First-principles data

formula & symmetry & measured & theory & result \\
\hline
Mn2GeO4 & I-4 & Mn2GeO4 (δ, Sr2PbO4 type, Pbam): density 5.68 g/cm³ (X-ray density) & r²SCAN+U & density 4.10 g/cm^3 \\
Hf3S5 & R-3m & - & r²SCAN+rVV10 & density 6.98 g/cm^3; decomposition energy (negative if stable) 131 meV/atom; E_coh per atom 6.10 eV/atom; total density of states (TDOS) at E_F 0.39 per eV per atom \\